LAK on r2SCAN geometries predicts that In-substituted 3C-SiC (F-43m, 0.926% of the C sublattice, dopant concentration 4.5×10²⁰ cm⁻³) (periodic charge-neutral doping, pristine r2SCAN lattice constants, SOC not included) (remark: not checked against measurements) has a calculated average majority-spin in-gap impurity band energy relative to the VBM of 1.31 eV, a calculated lowest energy of the dopant-induced majority-spin band in the gap, referenced to the top of the valence band of 1.26 eV, a calculated height of the majority-spin in-gap dopant band top above the VB edge of 1.37 eV, an electron occupancy of the in-gap impurity band in the majority-spin channel of 100 %, an In site-projected character of the majority-spin impurity band (IB) within the bandgap of 31 % and a total projected weight on In's neighbors of the in-gap impurity states in the majority spin channel of 25 %. HSE06 ΔSCF predicts that an O atom (bonded to 2 Al at 1.84 to 1.99 Å, 1 Zr at 2.13 Å and 1 Hf at 2.25 Å; at the interface) in a stack of orthorhombic Hf0.5Zr0.5O2(100) on amorphous Al2O3 (remark: atoms' shifts narrowly missed their lab check; one small model of the interface; the alloy is an ordered stand-in) has an O 1s XPS chemical shift referenced to the mean line in the interior of the orthorhombic Hf₀.₅Zr₀.₅O₂ of 0.95 eV.